DFT results

Q: What does optPBE-vdW give for PtSn2NbSe8 (No. 10) (same cell size and shape as NbSn2PtS8)?
A: The electronic density of states near the Fermi level (within about 0.4 eV) is 0.369 states/eV per atom.

Q: What does DFT-r2SCAN give for Ni2Pt5Co (No. 139)?
A: The electronic density of states near the Fermi level (within about 0.4 eV) is 0.837 states/eV per atom, the spin polarization near the Fermi level is -39.09 %, the highest Gamma-point phonon wavenumber of the calculated cell is 235.5 cm^-1, the max. atomic spin moment m_s is 2.278 μB and the mixing enthalpy with respect to Pm-3m Co3Ni and Pm-3m Pt3Ni is -49.65 meV/atom.

Q: What does DFT-HSE06 give for Pb2In7 (No. 162)?
A: The electronic density of states near the Fermi level (within about 0.4 eV) is 0.418 states/eV per atom and the highest Gamma-point phonon wavenumber of the calculated cell is 105.0 cm^-1.

Task: estimate the DFT-PBEsol result for Ni5Si (No. 65).
Answer: electronic density of states near the Fermi level (within about 0.4 eV) 1.144 states/eV per atom, spin polarization near the Fermi level -14.56 %, highest Gamma-point phonon wavenumber of the calculated cell 341.6 cm^-1 and max. atomic spin moment m_s 0.170 μB